Task: estimate the DFT-PBEsol result for NaAgB2C2 (#164).
Answer: D(E) averaged from about 0.2 eV below to about 0.2 eV above E_F 0.127 states/eV per atom

Task: estimate the SCAN result for BaSrPb2O6 (#123) (remark: doubtful: it includes the strain energy of another functional's geometry).
Answer: formation energy from the elements -1.9 eV/atom

Q: What does DFT-PBEsol give for Co3NiSi8 (#65) (at 5 GPa)?
A: The longest Ni–X distance (X = first-shell neighbor) is 2.312 Å and the relative volume change is -2.466 %.

Q: What does DFT-PBEsol give for Pb2HfTiO6 (#99)?
A: The calculated lowest direct band-gap energy E_dir is 2.756 eV.